Q: What does r2SCAN give for tetragonal Ba₂Sc₈Pd₇Sb₈S₂ (space group P-4m2)?
A: The γ (most stable face and termination) is 0.27 J/m².

Task: estimate the r2SCAN result for hexagonal Ti₂Co₃Si (space group P6₃/mmc) (element: Si).
Answer: γ (most stable face and termination) 2.05 J/m², work function of the most stable termination of the lowest-energy surface 3.97 eV and proportion of silicon on the lowest-energy crystal face as viewed from above 36 %

Q: What does r2SCAN give for B33 HfPt (element: Pt)?
A: The γ (most stable face and termination) is 1.85 J/m², the work function of the most stable termination of the lowest-energy surface is 4.10 eV and the proportion of platinum on the lowest-energy crystal face as viewed from above is 46 %.

Task: estimate the r2SCAN result for orthorhombic BaZr₆Pb (space group Cmcm).
Answer: γ (most stable face and termination) 0.21 J/m² and work function of the most stable termination of the lowest-energy surface 1.94 eV